Task: estimate the DFT-HSE06 result for a substitutional chromium impurity at the zirconium site in monoclinic ZrO2 (charge 0, spin 1, about C1 symmetry, nucleus: O with 3 Zr at 2.06 to 2.15 Å, 2.8 Å from the atom with the most spin).
Answer: isotropic hyperfine parameter a for ¹⁷O -2.42 MHz, electron–nuclear dipolar coupling constant T for ¹⁷O (A∥ = A_iso + 2T) -1.08 MHz, eQV_zz/h at the ¹⁷O nucleus 2.03 MHz, η 0.29, spin density integrated over the atom's Voronoi cell 0.008 electrons and s contribution to the site's PAW-sphere spin magnetisation 0.001 electrons

Task: estimate the DD-PBE0 on HSE06 geometries result for the complex formed by a substitutional carbon impurity at the oxygen site and a substitutional tin impurity at the hafnium site in monoclinic HfO2 (charge -1, spin 1/2, on the O site with 4 Hf at a mean 2.20 Å, about C1 symmetry, nucleus: O with 4 Hf at 2.14 to 2.23 Å, 2.73 Å from the atom with the most spin) (remark: this charge is never the stable one).
Answer: isotropic hyperfine parameter a for ¹⁷O -6.90 MHz, electron–nuclear dipolar coupling constant T for ¹⁷O (A∥ = A_iso + 2T) -3.85 MHz, eQV_zz/h at the ¹⁷O nucleus -0.77 MHz and spin density integrated over the atom's Voronoi cell 0.023 electrons